Calculated properties

orthorhombic Ti4NbZr3Ge4 (space group Amm2, orthorhombic) / OFR2 / average DOS within approximately ±0.4 eV of the Fermi level 0.863 states/eV per atom
B5AlAs2Sb4 (space group P3m1) / PBEsol+D3(BJ) / average DOS within approximately ±0.4 eV of the Fermi level 0.154 states/eV per atom
monoclinic SnAg4Au (space group Pm, monoclinic) / DFT-PBEsol / average DOS within approximately ±0.4 eV of the Fermi level 0.272 states/eV per atom
orthorhombic Ni8V3Nb (space group Immm, orthorhombic), +1% equibiaxial strain in (001) / DFT-r2SCAN / average DOS within approximately ±0.4 eV of the Fermi level 0.664 states/eV per atom / ΔE vs. the undeformed cell 3.319 meV atom⁻¹ / mean in-plane stress (negative in compression) 4.405 GPa
In3N2P (space group P3m1), +3% uniaxial strain along [11-20] / DFT-PBEsol / average DOS within approximately ±0.4 eV of the Fermi level 0.076 states/eV per atom / ΔE vs. the undeformed cell 5.452 meV atom⁻¹ / applied uniaxial stress (σ > 0 for tension) 3.116 GPa
β-ZnPd (space group P4/mmm, tetragonal) / rSCAN / average DOS within approximately ±0.4 eV of the Fermi level 0.306 states/eV per atom
orthorhombic Sn4Ag4CaBa (space group Cmmm, orthorhombic) / vdW-DF2 / average DOS within approximately ±0.4 eV of the Fermi level 0.437 states/eV per atom / ΔH_mix relative to BaAg2Sn2 (I4/mmm) and CaAg2Sn2 (I4/mmm) 9.829 meV atom⁻¹
orthorhombic Ag2AuNi5 (space group Fmm2, orthorhombic) / DFT-PBEsol / average DOS within approximately ±0.4 eV of the Fermi level 1.524 states/eV per atom / spin polarisation of the electronic states near the Fermi level -45.00 % / G_Hill 51.36 GPa / E_VRH 140.8 GPa / highest Gamma-point phonon wavenumber of the calculated cell 272.4 cm^-1 / maximum local spin moment 0.446 μB
tetragonal PtRh2LaB (space group P4/mmm, tetragonal) / r²SCAN+rVV10 / average DOS within approximately ±0.4 eV of the Fermi level 0.205 states/eV per atom
monoclinic Ti2LiC (space group Cm, monoclinic) / AM05 / average DOS within approximately ±0.4 eV of the Fermi level 0.810 states/eV per atom
monoclinic Li2Ge4Sb5As (space group Cm, monoclinic) / optB88-vdW / average DOS within approximately ±0.4 eV of the Fermi level 0.160 states/eV per atom
Lu2AlSn3O6 (space group C2/m) / HISS / average DOS within approximately ±0.4 eV of the Fermi level 0.101 states/eV per atom